| Compound | Symmetry | Case | Theory | Remark | Result |
|---|---|---|---|---|---|
| ordered Na$_{0.25}$K$_{0.75}$H | Pmmm, #47 | - | r²SCAN | - | direction-averaged hole mass m$_h$ (harmonic mean) 1.320 m₀ |
| MgCd$_2$ZnTe$_4$ | I$\bar{4}$, #82 | - | PBE | - | direction-averaged hole mass m$_h$ (harmonic mean) 0.223 m₀ |
| AuBr | P4$_2$/ncm, #138 | - | r²SCAN+D3(BJ) | - | direction-averaged hole mass m$_h$ (harmonic mean) 0.696 m₀ |
| Ge$_2$HfSiN$_4$O$_2$ | P1, #1 | - | RPBE | - | direction-averaged hole mass m$_h$ (harmonic mean) 3.828 m₀ |
| ordered Ta$_{1.5}$Nb$_{0.5}$O$_5$ | Pmm2, #25 | +2% biaxial strain in the (100) plane | PBEsol | - | direction-averaged hole mass m$_h$ (harmonic mean) 1.875 m₀; E$_{strain}$ 15.14 meV atom⁻¹; mean in-plane stress (negative in compression) 9.234 GPa |
| WMoS4 | Pm | +1% biaxial strain in the (001) plane | GFN1-xTB (tight binding) | - | direction-averaged hole mass m$_h$ (harmonic mean) 0.737 m₀; E$_{strain}$ 2.267 meV atom⁻¹; mean in-plane stress (negative in compression) 2.068 GPa |
| K$_3$BiSbCl$_9$ | P3m1, #156 | - | PBE | - | direction-averaged hole mass m$_h$ (harmonic mean) 0.994 m₀ |
| LaYO$_3$ | P$\bar{3}$m1, #164 | -3% biaxial strain in the (0001) plane | PBEsol | doubtful | direction-averaged hole mass m$_h$ (harmonic mean) 6.830 m₀ |